Task: estimate the r2SCAN ΔSCF result for Be on Al's site next to interstitial H in zinc-blende AlAs in F-43m (charge 0, atom: Be with 3 As at 2.23 Å, part of the defect) (remark: such values missed their lab check, which had only other elements; one k-point can split like atoms by about 0.3 eV; functionals differ on Be's initial-state shifts; less sure, as charge may have moved towards the hole).
Answer: final-state (screening) part of the Be 1s shift (relative to Be on Al's site at charge -1) 0.20 eV